DFT results

MgZn7Se8 [No. 216], Mg-site Ni, ordered alloy, elemental reference states for all atomic chemical potentials
functional: HSE06
remark: a hybrid suits this metal reservoir poorly; not checked against measurements
formation energy for E_F in the middle of the band gap: 1.76 eV
most stable charge state with the Fermi level at midgap: 0.00 e
defect formation energy at the valence band maximum (q = 0): 1.76 eV
defect formation energy at the valence band maximum (q = -1): 3.71 eV